diamond cubic Si (Fd-3m), N on Si's site next to N on Si's site, charge 0, D3d symmetry, local vibrational mode: the 2nd highest of 2, shared by the defect's N and N, 2-fold degenerate / DFT (r2SCAN) / share of the mode's kinetic energy (on one of the defect's two N): 0.41 / share of the mode's kinetic energy (on the other of the defect's two N): 0.38 / share of the mode's kinetic energy (on a Si 1.83 Å from the defect's N, the highest in share of 6 such): 0.04 / share of the mode's kinetic energy (on a Si 1.83 Å from the defect's N, the 2nd highest in share of 6 such): 0.04 / share of the mode's kinetic energy (on a Si 1.83 Å from the defect's N, the 3rd highest in share of 6 such): 0.03 / share of the mode's kinetic energy (on a Si 1.83 Å from the defect's N, the 4th highest in share of 6 such): 0.03